Calculated properties

Q: What does r²SCAN+rVV10 give for rhombohedral NaInTe2 (R-3m)?
A: The crystal density is 5.49 g/cm^3, the energy above the lowest-energy combination of other phases is 32 meV/atom and the cohesive energy is 2.88 eV per atom.

Task: estimate the r²SCAN+U result for monoclinic Y5W2O12 (C2/m).
Answer: crystal density 6.63 g/cm^3 and energy above the lowest-energy combination of other phases 26 meV/atom

Q: What does r²SCAN+rVV10 give for orthorhombic La2Ni2In (Pbam)?
A: The crystal density is 7.54 g/cm^3, the energy above the lowest-energy combination of other phases is -3 meV/atom, the cohesive energy is 4.63 eV per atom and the total DOS at the Fermi energy is 0.60 per eV per atom.

Q: What does r2SCAN give for Sr7Nb6O20N (P-1) (no spin)?
A: The crystal density is 5.53 g/cm^3, the cohesive energy is 6.42 eV per atom and the total DOS at the Fermi energy is 0.164 per eV per atom.

Task: estimate the r²SCANh result for Ca23ZnTi4O32 (Cmmm).
Answer: crystal density 3.41 g/cm^3 and energy above the lowest-energy combination of other phases 28 meV/atom

Task: estimate the r2SCAN result for V5InC2 (Immm).
Answer: crystal density 6.80 g/cm^3, energy above the lowest-energy combination of other phases 113 meV/atom, cohesive energy 5.46 eV per atom and total DOS at the Fermi energy 0.51 per eV per atom

Q: What does r2SCAN give for tetragonal Fe3Pd8 (I4/mmm)?
A: The crystal density is 10.76 g/cm^3, the energy above the lowest-energy combination of other phases is 16 meV/atom, the cohesive energy is 4.40 eV per atom and the total DOS at the Fermi energy is 0.60 per eV per atom.

Q: What does r²SCAN+rVV10 give for monoclinic MoO2(NO3)2 (P2_1/c)?
A: The crystal density is 2.89 g/cm^3, the energy above the lowest-energy combination of other phases is -8 meV/atom and the cohesive energy is 4.39 eV per atom.